Computed values

Crystal; Space group; System; Functional; Result
BaPbLaPO6; F-43m, no. 216; -; DFT (PBEsol); highest zone-centre vibration of the computed cell 779.1 cm⁻¹
La6TiVO12; P-62m, no. 189; -; PET-OMat-S (machine-learned potential); "highest zone-centre vibration of the computed cell 636.3 cm⁻¹; energy of mixing from La3TiO6 and La3VO6 in the P-62m structure -23.63 meV/atom"
Cd2SbPO6; -; sheet; DFT (PBEsol); highest zone-centre vibration of the computed cell 984.1 cm⁻¹
AlIn2Ga3As6; P31m; -; PET-OMAD-S+D3(BJ) (machine-learned potential); "highest zone-centre vibration of the computed cell 367.6 cm⁻¹; energy of mixing from InGaAs2 and AlGaAs2 in the P3m1 structure -5.033 meV/atom"
Al3GaAs4; P-43m; -; PBEsol+D3(BJ); "highest zone-centre vibration of the computed cell 385.1 cm⁻¹; energy of mixing from GaAs and AlAs in the F-43m structure 2.702 meV/atom"
K2Na2AsCl; Pmn21, no. 31; -; PET-OMat-S (machine-learned potential); highest zone-centre vibration of the computed cell 186.7 cm⁻¹
Be4Se3S; P-43m; -; BLYP; "highest zone-centre vibration of the computed cell 593.6 cm⁻¹; energy of mixing from BeSe and BeS in the F-43m structure 12.69 meV/atom"
Ga2Te2S; Cc, no. 9; -; PBE+D3(BJ); highest zone-centre vibration of the computed cell 315.6 cm⁻¹
defect chalcopyrite cadmium aluminum selenide; -; -; r2SCAN meta-GGA; highest zone-centre vibration of the computed cell 372.8 cm⁻¹
Pb2LaNbS6; Pmm2, no. 25; -; MACE-MPA-0 (machine-learned potential); highest zone-centre vibration of the computed cell 489.8 cm⁻¹
AlGa3P4; P-43m; -; DFT (PBEsol); "highest zone-centre vibration of the computed cell 430.1 cm⁻¹; energy of mixing from AlP and GaP in the F-43m structure 3.193 meV/atom"
In6AsP2Sb3; P31m, no. 157; -; DFT (PBE); "highest zone-centre vibration of the computed cell 283.9 cm⁻¹; energy of mixing from In2PSb and In2AsSb in the P3m1 structure -0.904 meV/atom"
chalcopyrite AISe; I-42d, no. 122; -; DFT (PBE); highest zone-centre vibration of the computed cell 191.5 cm⁻¹
ZnCdGe2P4; I-4, no. 82; -; r2SCAN meta-GGA; "highest zone-centre vibration of the computed cell 394.5 cm⁻¹; energy of mixing from CdGeP2 and ZnGeP2 in the I-42d structure 12.63 meV/atom"
In5Ga3Te2Se2S4; P3m1, no. 156; -; PBE+D3(BJ); highest zone-centre vibration of the computed cell 276.3 cm⁻¹
Ag3Au; P-3m1, no. 164; -; PET-OMat-S (machine-learned potential); "highest zone-centre vibration of the computed cell 157.2 cm⁻¹; energy of mixing from Au and Ag in the P63/mmc structure -26.25 meV/atom"
K2LiP; Cmcm; -; DFT-LDA; highest zone-centre vibration of the computed cell 551.8 cm⁻¹
ZrSnO4; Pmma, no. 51; -; r2SCAN meta-GGA; highest zone-centre vibration of the computed cell 951.0 cm⁻¹
zinc-blende SiGe; -; -; LAK; highest zone-centre vibration of the computed cell 411.6 cm⁻¹
Si3Ge5; P-43m, no. 215; -; DFT (PBE); "highest zone-centre vibration of the computed cell 393.8 cm⁻¹; energy of mixing from Si and Ge in the Fd-3m structure 26.36 meV/atom"
Bi3SbO4Br4; -; freestanding sheet; r2SCAN meta-GGA; highest zone-centre vibration of the computed cell 534.7 cm⁻¹
TiGe2O6; C2, no. 5; -; DFT (PBE); "highest zone-centre vibration of the computed cell 928.8 cm⁻¹; energy of mixing from GeO2 and TiO2 in the P3221 structure -3.679 meV/atom"
NaLi3F4; Pm-3m; -; r²SCAN+rVV10; "highest zone-centre vibration of the computed cell 501.4 cm⁻¹; energy of mixing from LiF and NaF in the Fm-3m structure 75.09 meV/atom"
Al2GaP3; Cmc21, no. 36; -; DFT (PBE); "highest zone-centre vibration of the computed cell 428.4 cm⁻¹; energy of mixing from GaP and AlP in the P63mc structure 2.618 meV/atom"
Sr2TiSnO6; Fm-3m, no. 225; -; DFT-LDA; highest zone-centre vibration of the computed cell 850.1 cm⁻¹
Mg4Cr4P4BrCl3; Imm2; -; SevenNet-l3i5 (machine-learned potential); highest zone-centre vibration of the computed cell 434.6 cm⁻¹
SiGe3; P-4m2; -; DFT (PBEsol); "highest zone-centre vibration of the computed cell 394.6 cm⁻¹; energy of mixing from Si and Ge in the Fd-3m structure 14.98 meV/atom"
InAl2GaPAs3; Pm, no. 6; -; r2SCAN meta-GGA; "highest zone-centre vibration of the computed cell 404.0 cm⁻¹; energy of mixing from InGa3PAs3 and InAl3PAs3 in the Pm structure 0.334 meV/atom"
BaSrTiSnO6; I-4; -; DFT (PBE); highest zone-centre vibration of the computed cell 737.0 cm⁻¹
NaLi3AgCl3Br2; Imm2, no. 44; -; PET-MAD-S 1.6 (machine-learned potential); highest zone-centre vibration of the computed cell 330.1 cm⁻¹
Cu6BrF2I3; P31m, no. 157; -; DFT (PBEsol); highest zone-centre vibration of the computed cell 331.4 cm⁻¹
CaCdF4; P4/mmm, no. 123; -; DFT (PBE); highest zone-centre vibration of the computed cell 378.0 cm⁻¹